{"compound": "a-In-Ga-O (cation ratio In:Ga = 1:2)", "system": "Ga atom (bonded to 5 O at 1.87 to 1.99 Å), defect-free, quenched sample 2", "method": "r2SCAN with semicore states", "remark": "such values missed their lab check; a learned potential made the glass", "⁷¹Ga NMR quadrupolar coupling parameter C_Q [MHz]": -6.4}
{"compound": "oxygen vacancy near the a-HfO₂/a-In₂O₃ interface", "system": "1.0 Å into the amorphous HfO2 from interface 1", "method": "HISS", "remark": "one site in one model; one charge is only metastable; the same calculation in HSE06 missed its lab check", "trap energy ET − EV for the +1/0 transition, with respect to the a-In₂O₃ valence band [eV]": 3.52}
{"compound": "amorphous multicomponent oxide with In, Ga and Zn cations in a mole ratio of 2:1:1", "system": "Ga atom (neighbours O at 1.85, 1.92, 1.92 and 1.95 Å; H at 1.90 Å; nearest metal In at 2.99 Å; 1.9 Å from the defect) at interstitial H (charge -1; as H on metal; nearest metals Ga at 1.9 Å, In at 2.0 Å, Zn at 2.5 Å, In at 3.0 Å and In at 3.1 Å)", "method": "LAK ΔSCF on r2SCAN geometries", "remark": "not checked against measurements; a learned potential made the glass; usually not the lowest form at this charge; without the cell's charged background, about 0.2 eV higher per unit of positive charge", "EB(Ga 2p) − ⟨EB(Ga 2p, defect-free film)⟩ [eV]": 0.09}
{"compound": "intermediate of the gas-phase ligand exchange Al(N(CH3)2)3 + AlH3 → AlH(N(CH3)2)2 + AlH2(N(CH3)2)", "system": "singlet, with both the old and the new bonds", "method": "PW6B95-D3(BJ)//ωB97X-D3(BJ)", "remark": "not checked against measurements", "enthalpy change from the free reactants at 298 K [kJ mol⁻¹]": -174.1}
{"compound": "gas-phase dissociation BCl3(PMe3)⁺ (in loosely held pieces) → BCl3 + PMe3⁺", "method": "ωB97M-V//ωB97X-D3(BJ)", "remark": "not checked against measurements", "0 K dissociation energy [eV]": 0.25}
{"compound": "a-Ga₂O₃", "system": "Ga atom (bonded to 4 O; 3.16 Å from the defect) at an O vacancy (charge 0; the missing O was bonded to 3 Ga; nearest metals Ga at 1.3 Å, Ga at 1.7 Å, Ga at 3.0 Å, Ga at 3.2 Å and Ga at 3.3 Å)", "method": "HSE06 on r2SCAN geometries", "remark": "such values missed their lab check; a learned potential made the glass; includes a lasting rearrangement of the glass", "⁷¹Ga NMR quadrupolar coupling parameter C_Q [MHz]": 19.6}
{"compound": "CsCl-type NiAl Σ3 (112)[11̄0] symmetric tilt boundary with Ti replacing Ni", "system": "4.98 solute atoms per nm²", "method": "r2SCAN", "shortest titanium-aluminum distance [Å]": 2.45, "shortest titanium-nickel distance [Å]": 2.73, "QTAIM (Bader) atomic charge of the Ti solute [e]": 0.63, "expansion normal to the boundary relative to the clean boundary [Å]": 0.26}
{"compound": "the gas-phase reaction SnMe3(NHiPr) → SnMe3(NH2) + propene", "method": "CCSD(T)//PBE0-D3(BJ)", "remark": "not checked against measurements", "ΔH‡ (298 K), one step [kJ mol⁻¹]": 265.2}
{"compound": "tetragonal HfSiO₄", "space_group": "I4₁/amd, No. 141", "system": "zinc interstitial", "method": "r2SCAN with HSE06 band edges", "remark": "a lower state may be missing", "ZPL position for hole capture by a center of charge 0 [eV]": 4.74, "structural relaxation energy after a defect of charge 0 captures a hole [eV]": 2.06, "mean phonon energy ħω for hole capture at q = 0 [meV]": 71, "classical barrier for nonradiative hole capture in charge state 0 [eV]": 0.87, "free-to-bound emission linewidth at 300 K (hole capture in charge state 0) [eV]": 0.96}
{"compound": "AlN", "space_group": "P63mc", "system": "(01-12) surface, wurtzite structure, 18.3 Å slab, relaxed in the 1×1 cell, a corrugated cut whose sides interlock by 0.61 Å, with N outermost on both sides, on one of the slab's two faces, for the outermost N atom", "method": "r2SCAN", "remark": "may depend on the slab's thickness", "perpendicular relaxation δz with respect to the bulk site (positive outwards, minimum of 2 distinct values) [Å]": -0.62, "outward displacement from the bulk site (the higher of its 2 distinct values) [Å]": -0.10, "lateral displacement from the bulk site (the lower of its 2 distinct values) [Å]": 0.10, "lateral displacement from the bulk site (the higher of its 2 distinct values) [Å]": 0.93, "Bader atomic charge (minimum of 2 unique values) [e]": -2.33, "Bader partial charge QB (max. of 2 distinct values) [e]": -1.73}
{"compound": "Gd-substituted wurtzite Al₀.₈₃Sc₀.₁₇N (2.08% cation-site substitution)", "system": "stress-free, one quasi-random Al39Sc8GdN48 cell", "method": "LDA", "ε11^S (static, ⊥ c)": 9.17, "clamped static relative permittivity along the c axis": 11.53}
{"compound": "elementary step Al(CH₃CH(CH₂)CH₃)Cl* → AlCl* + CH₃CH(CH₂)CH₃* over γ-TiAl(110) with Al termination", "method": "RPBE//rev-vdW-DF2", "remark": "this method puts whole depositions too far uphill", "ΔE_rxn (species adsorbed separately) [eV]": 0.26}
{"compound": "Hf₀.₅Zr₀.₅O₂ (Pca2₁) doped with Ti at 3.12% of the cation sublattice", "system": "stress-free, one quasi-random Zr16Hf15TiO64 cell", "method": "r2SCAN", "remark": "not checked against measurements", "polycrystalline bulk modulus in the Hill approximation [GPa]": 197, "shear modulus (Voigt–Reuss–Hill average) [GPa]": 109}
{"compound": "interstitial O in amorphous In-Zn oxide (In:Zn = 1:3)", "system": "charge -2, as an oxide ion, with O bonded to Zn at 1.91 Å, Zn at 2.01 Å, In at 2.05 Å, In at 2.10 Å", "method": "r2SCAN", "remark": "a learned potential made the glass", "highest harmonic vibrational frequency of the defect atoms (host fixed) [cm⁻¹]": 658, "q_Bader of that O [e]": -1.28}
{"compound": "clean W(110)", "system": "reaction [CH3S]* + MoCl5 → Cl* + [CH3S]MoCl4 at a full inhibitor layer of methanethiol (bound by MeSH → CH3S* + ½ H2; 8.1 per nm²), less one molecule per cell,, 1.48 nm² cell", "method": "optB88-vdW//r2SCAN+rVV10", "remark": "not checked against measurements; the reference layer relaxed to a lower form", "ΔE_rxn (separated reactants → separated products) [eV]": -0.37}
{"compound": "(0001) surface of β-Si₃N₄ with 6.0 OH and 6.0 NH groups per square nanometre", "system": "reaction O-[C3H9Si]* + Hf(NMe2)4 → O-Hf(NMe2)3* + [C3H9Si]NMe2 (Hf(NMe2)4 = tetrakis(dimethylamido)hafnium) at a full inhibitor layer of (dimethylamino)trimethylsilane (bound by SiMe3(NMe2) + H* → SiC3H9* + C2H7N; 2.0 per nm²), less one molecule per cell,, 1.50 nm² cell", "method": "HSE06-D3(BJ)//r2SCAN+rVV10", "remark": "not checked against measurements; an unconfirmed saddle; the slab has a lower form", "transition-state energy referenced to the reactants at infinite separation [eV]": 1.26, "ΔE‡ (from the adsorbed state) [eV]": 2.62}